Computed values

Crystal, Space group, Case, Method, Remark, Result
Mg3Ag8Be, Amm2, -, DFT (PBEsol), -, shear modulus G 21 GPa; tensile modulus 58 GPa
Hf6MnOs5, Immm, -, r2SCAN meta-GGA, -, density ρ 17.07 g/cm^3; decomposition energy ΔEd (compound minus competing phases) 11 meV per atom; cohesive energy (E_coh) 7.49 eV per atom; total DOS at the Fermi energy 0.23 per eV per atom
K2SrO2, P-3m1, -, HSE06 hybrid DFT, -, calculated electronic band gap 3.37 eV
CaNiGa3, I4mm, "(110) surface, no spin", r2SCAN meta-GGA, -, work function 3.66 eV
Mn3AlB4, Pmmm, -, r2SCAN meta-GGA, -, maximum magnetic moment on an individual atom 2.58 Bohr magnetons; spontaneous magnetization 0.00 T; absolute spin polarisation at the Fermi level 0.00 %; FM stabilisation energy against the most favourable competing order -166.7 meV per magnetic atom
KTl3Cr2V2Cl10F2, P1, "gap: HSE06, wavelength: 589, thickness: 500", "an independent-particle absorption spectrum (r2SCAN, shifted to HSE06's gap)", -, calculated energy of the absorption threshold above the fundamental gap 1.32 eV; index of refraction n for 589 nm light 1.87; Δn(589 nm) 0.081
Ta2Be17 (0001), R-3m, -, r2SCAN meta-GGA, -, surface formation energy 2.56 J/m²
MgNiIr4Zn2 (010), Pmn2_1, ISPIN = 1, r2SCAN meta-GGA, -, surface formation energy 1.70 J/m²
BaSr5V2O8(AsO4)2, P-1, -, r2SCAN meta-GGA, -, ΔEf -2.82 eV per atom
trirutile zinc tantalate, -, -, r2SCAN meta-GGA, -, K0 207 GPa
BaLaScOsSiO3, Pbcm, -, r2SCAN meta-GGA, -, K0 84 GPa
Sc4Nb4F27 (010), P-1, -, r2SCAN meta-GGA, -, surface formation energy 0.58 J/m²
Ca3PI3, I4_132, -, r2SCAN meta-GGA, -, shear modulus G 17 GPa; tensile modulus 42 GPa
Ca16AuTi15O48, P1, -, r2SCANh, -, calculated electronic band gap 1.65 eV
Nb7C6 (12-32), R-3, -, DFT (PBEsol), -, surface formation energy 2.03 J/m²
Sr2MgTeO6, C2/m, ion: Mn2+, "r2SCAN+U, scaled to measurement", -, Mn²⁺ emission energy (r2SCAN+U) 2.07 eV
Co2Sn13, P-1, "(20-1) surface, no spin", r2SCAN meta-GGA, -, surface formation energy 0.56 J/m²
Hf2Ga2N, P6_3/mmc, -, r2SCAN meta-GGA, -, ΔEf -0.92 eV per atom
MgZnSeS, P3m1, -, r2SCAN meta-GGA, -, mean atomic volume 22.8 Å³ per atom
Ag2HgSnSe3S (11-1), Cm, -, r2SCAN+rVV10, perhaps lowered by a distortion, surface formation energy 0.40 J/m²
ThAgAsO, I4/mmm, -, r2SCAN meta-GGA, -, mean atomic volume 18.5 Å³ per atom
Mg2In12Sn10PTe23, Imm2, -, r2SCAN+rVV10, -, decomposition energy ΔEd (compound minus competing phases) 58 meV per atom; total DOS at the Fermi energy 0.36 per eV per atom
Rb3Rh2I9 (10-10), P6_3/mmc, against: TiO2, "band alignment (HSE06, as a correction to r2SCAN+rVV10)", about 0.3 eV less on a face of like energy, "ΔEc vs rutile TiO2 (HSE06, most stable face) 0.87 eV"
CaAu2AsTe, P3m1, -, r2SCAN meta-GGA, -, shear modulus G 14 GPa; tensile modulus 38 GPa
ordered IrGe0.5Si0.5 (20-1), P2_1/c, -, r2SCAN meta-GGA, -, surface formation energy 1.79 J/m²
Ga4O5, C2/c, -, HSE06 hybrid DFT, -, ΔEf -1.79 eV per atom
Th3MnSi5, P-62c, -, r2SCAN meta-GGA, -, maximum magnetic moment on an individual atom 2.92 Bohr magnetons; spontaneous magnetization 0.00 T; absolute spin polarisation at the Fermi level 0.00 %; FM stabilisation energy against the most favourable competing order -7 meV per magnetic atom
Ga3Se4, P-43m, (100) surface, r2SCAN meta-GGA, "on (100), O next to Ga, H to Se", r2SCAN H2O* dissociation barrier 1.15 eV; ΔE‡_diss from H2O(g) (r²SCAN) 0.46 eV; DFT-r2SCAN energy of side-by-side H2O dissociation products 0.40 eV; TS energy for H2O bond scission calculated with the r2SCAN meta-GGA 0.46 eV
Os2Be2SiP, C2, -, r2SCAN meta-GGA, -, density ρ 11.18 g/cm^3; cohesive energy (E_coh) 5.61 eV per atom; total DOS at the Fermi energy 0.443 per eV per atom
wolframite-type indium orthotantalate, -, -, HSE06 hybrid DFT, -, calculated Eg (direct) 5.53 eV; density ρ 8.25 g/cm^3; decomposition energy ΔEd (compound minus competing phases) -54 meV per atom
Ni8CoSn4Te8, P6_3/mmc, -, r2SCAN meta-GGA, the magnetic order is undecided, maximum magnetic moment on an individual atom 1.91 Bohr magnetons; spontaneous magnetization 0.07 T; absolute spin polarisation at the Fermi level 2 %
In4Se5, Pbcm, -, r2SCAN+rVV10, -, calculated electronic band gap 1.77 eV